Calculated properties

| formula | symmetry | functional | result |
|---|---|---|---|
| Np2AsON | P3m1 | r²SCAN | solar absorptivity of the opaque material 59 %; fraction of daylight transmitted by a 10-nm-thick film 36 %; hyperbolic spectral bandwidth Δ(ħω) 0.00 eV; average interband ε₂ between 800 and 2500 nm 13 |
| Rb2CaEuP2 | P-4m2 | HSE06 | calculated smallest valence-to-conduction band separation at the same k-point 1.57 eV |
| BaMgAgZn2 | Imm2 | r²SCAN | hyperbolic spectral bandwidth Δ(ħω) 0.00 eV; average interband ε₂ between 800 and 2500 nm 41 |
| SrCa3Te4 | Cmmm | r2SCAN+rVV10 | second-order elastic constant C11 73.4 GPa; second-order elastic constant C12 13.3 GPa; second-order elastic constant C13 34.4 GPa; second-order elastic constant C22 94.4 GPa; second-order elastic constant C23 13.4 GPa; second-order elastic constant C33 73.0 GPa |
| Nb6Mo5Pd | Immm | r²SCAN | electron occupation of the 4d subshell per niobium atom 4.1; Nb 4d-band center vs. EF (occupied states) -2.33 eV; electron occupation of the 4d subshell per molybdenum atom 5.3; Mo 4d-band center vs. EF (occupied states) -2.15 eV; electron occupation of the 4d subshell per palladium atom 9.1; Pd 4d-band center vs. EF (occupied states) -4.13 eV |
| SrCaCu2F8 | I-4 | r²SCAN | second-order elastic constant C11 138 GPa; second-order elastic constant C12 89.9 GPa; second-order elastic constant C13 53.6 GPa; second-order elastic constant C33 72.1 GPa; second-order elastic constant C44 24.9 GPa; second-order elastic constant C66 50.9 GPa |
| gadolinium molybdate | P-42_1m | r²SCAN | max. atomic-sphere spin moment ms 6.86 μB; average spin splitting within 1 eV below the valence band maximum 0.004 eV; avg. spin splitting (CBM to CBM + 1 eV) 0.003 eV |
| La6GeSe5 | C2/m | r2SCAN+rVV10 | compression modulus 72 GPa |
| La3ZnN | P4/mbm | r2SCAN+rVV10 | DOS at the Fermi level 0.81 per eV per atom |
| Mg3Ga2Al3 | P63/mmc | r²SCAN | first-neighbor distance r(Al–Al) 2.61 Å; nearest-neighbour Mg–Ga distance 2.64 Å |
| ScAuAl4Ge2 | R-3m | r²SCAN | electron occupation of the 4s subshell per germanium atom 1.3; Ge 4s-band center vs. EF (occupied states) -9.45 eV; electron occupation of the 4p subshell per germanium atom 3.3; Ge 4p-band center vs. EF (occupied states) -3.50 eV |
| Ag2Fe(BO3)2 | P-1 | r2SCAN+U | EFG tensor eigenvalue Vzz for Ag -5.06 ×10²¹ V/m²; EFG asymmetry parameter η at the Ag site 0.95; EFG tensor eigenvalue Vzz for Fe 3.35 ×10²¹ V/m²; EFG asymmetry parameter η at the Fe site 0.95; EFG tensor eigenvalue Vzz for B 2.69 ×10²¹ V/m²; EFG asymmetry parameter η at the B site 0.16 |